DD-RSH-CAM run on orthorhombic calcium zirconate [#62], As_O center (4-fold site), substitution level 1/24 (remark: doubtful) finished: calculated widest gap near the Fermi level = 2.426 eV
HSE06 run on silver nitrate (AgNO3) [#167], V_N^× center, 30-site supercell finished: calculated widest gap near the Fermi level = 2.798 eV, calculated gap between filled and empty levels = 2.798 eV, net spin moment of the cell = 1 μB, largest spin moment on one atom = 0.326 μB
r²SCAN run on BaO9Ru3Sr2 [#160] (remark: doubtful: the cell and its end members may not have kept one structure) finished: energy of mixing from BaRuO3 and SrRuO3 in the R-3m structure = 3.909 meV/atom
HSE06 run on BaSi3Sr [#38] finished: density of states within about 0.4 eV of the Fermi level = 0.380 states/eV per atom
OFR2 run on MgPd2Y [#123] finished: density of states within about 0.4 eV of the Fermi level = 0.415 states/eV per atom
BEEF-vdW run on ordered In1.5Al0.5NP [#25], V_In^× center (site 2 of 2), pure-element reservoirs, 32-atom supercell (remark: doubtful: it includes the strain energy of another functional's geometry) finished: formation energy = 3.6 eV
PBEsol run on Pt5Ta4Zn [#123] finished: density of states within about 0.4 eV of the Fermi level = 0.501 states/eV per atom
rev-vdW-DF2 run on CoIS [#12], atomically thin sheet, layer count 2 finished: electron affinity = 4.8 eV